diamond cubic Si, sodium at an interstitial site (Na$_{i}$), in the lowest form on its migration path by r2SCAN (remark: this method missed its lab check) → diagonal component of the isotropic elastic dipole tensor, P$_{11}$ = P$_{22}$ = P$_{33}$ (charge state +1, E$_F$ at VBM, positive for lattice expansion) 9.0 eV
B2 RuAl (Pm-3m), Nb on Ru's site by RPBE (remark: not checked against measurements) → one third of the trace of the isotropic elastic dipole tensor, Tr(P)/3 (positive if the defect expands the lattice) 8.7 eV
B2 NiAl (Pm-3m), Ga on Ni's site by r2SCAN (remark: not checked against measurements) → one third of the trace of the isotropic elastic dipole tensor, Tr(P)/3 (positive if the defect expands the lattice) 7.1 eV
3C-CSi, lithium at an interstitial site (Li$_{i}$), in the lowest form on its migration path by PBEsol (remark: not checked against measurements) → diagonal component of the isotropic elastic dipole tensor, P$_{11}$ = P$_{22}$ = P$_{33}$ (charge state +1, E$_F$ at VBM, positive for lattice expansion) 6.7 eV